DFT results

Formula; System; Functional; Remark; E_VBM(Γ) − E_vac (top side) [eV]; Layer 1 character of the valence-band maximum (bottom layer = 1) [%]; Layer 2 character of the valence-band maximum (bottom layer = 1) [%]; Layer 3 character of the valence-band maximum (bottom layer = 1) [%]; Layer 4 character of the valence-band maximum (bottom layer = 1) [%]; Vacuum-aligned CBM at K (top-side vacuum reference) [eV]
a 4-layer stack of MoS2 in AbA CaC AbA BaB stacking; sites lettered from the bottom, anions in capitals; r²SCAN+rVV10; not checked against measurements; -5.564; 10; 36; 43; 11; -4.443